Simulation summary

WC run on SrYGaO4 (space group I4mm) finished: theoretical electronic band gap = 3.70 eV
GFN1-xTB (tight binding) run on SnSi11 (space group No. 156), -2.25% biaxial strain parallel to (0001) finished: theoretical electronic band gap = 0.00 eV
PBE run on BaNb2V2O11 (space group No. 166) finished: theoretical electronic band gap = 2.16 eV
revPBE run on GaTaCGe (space group No. 160) finished: theoretical electronic band gap = 0.00 eV
LAK run on Cu3Ni3In2Sb2 (space group No. 25) finished: theoretical electronic band gap = 0.00 eV
r²SCAN+D4 run on Cd3SeTe2 (space group No. 5), +1.5% biaxial strain parallel to (001) finished: theoretical electronic band gap = 0.44 eV
HSE06@PBE run on InB2P3 (space group No. 146), (11-20) plane strained biaxially by +2%, remaining dimensions unchanged finished: theoretical electronic band gap = 1.09 eV
HSE06 run on SnSi2Ge3 (space group Imm2), +1.2% biaxial strain in the (001) plane finished: theoretical electronic band gap = 0.82 eV
r2SCAN run on SnSi5 (space group No. 11), +1% biaxial strain parallel to (001) finished: theoretical electronic band gap = 0.49 eV
PBEsol run on Zn2SbI (space group No. 187) finished: theoretical electronic band gap = 0.00 eV
PBEsol run on SnPtSe4, two-dimensional (2D) nanosheet, biaxially strained in plane by -1.5% finished: theoretical electronic band gap = 0.72 eV
rev-vdW-DF2 run on Ru2PtNi (space group No. 10), at a pressure of 3 GPa finished: theoretical electronic band gap = 0.00 eV